Formula	System	Functional	Remark	Result
bare amorphous HfO2	reaction Ru(tmm)(CO)3 → Ru(tmm)(CO)2* + CO (Ru(tmm)(CO)3 = tricarbonyl(trimethylenemethane)ruthenium) at a full inhibitor layer of butanethiol (bound by BuSH → C4H9S* + H*; 0.8 per nm²), 1.19 nm² cell	r²SCAN+rVV10	not checked against measurements; one patch of a glass that a learned potential made	reaction energy from the separated reactants to the adsorbed products 0.12 eV; reaction energy between isolated reactants and isolated products 0.58 eV
amorphous SiO$_2$ surface bearing 4.1 OH groups per nm²	reaction O-H* + Hf(NMe2)4 → O-Hf(NMe2)3* + HNMe2 (Hf(NMe2)4 = tetrakis(dimethylamido)hafnium) at a full inhibitor layer of octylphosphonic acid (bound by OctPO3H2 + OH* → PC8H18O3* + H2O; 4.1 per nm²), less one molecule per cell,, surface cell area 1.45 nm²	optB88-vdW//r²SCAN+rVV10	not checked against measurements; one patch of a glass that a learned potential made; the reference layer relaxed to a lower form; the slab has a lower form	reaction energy from the separated reactants to the adsorbed products -0.89 eV